First-principles data

Within DFT (r2SCAN), a C–N defect pair (C_O–N_O) in alpha-aluminum oxide in No. 167 (charge +3) (remark: such values missed their lab check, which had only other elements) is found to have an initial-state chemical shift of the aluminum 2p binding energy for one atom 3.8 Å from the centre of the defect, referenced to the perfect lattice of 1.19 eV.

An Al-on-N antisite (Al_N) in aluminum nitride (charge -2) was studied in DFT (r2SCAN) (remark: such values missed their lab check, which had only other elements), where its initial-state chemical shift of the aluminum 2p binding energy for one atom 0.0 Å from the centre of the defect, referenced to the perfect lattice equals -5.50 eV, its Al 2p ΔBE (initial state, defective minus perfect crystal, 3-atom average at 2.2 Å from the defect center) equals -1.77 eV, its initial-state chemical shift of the aluminum 2p binding energy for one atom 2.3 Å from the centre of the defect, referenced to the perfect lattice equals -1.40 eV and its initial-state chemical shift of the aluminum 2p binding energy for one atom 2.8 Å from the centre of the defect, referenced to the perfect lattice equals -0.48 eV.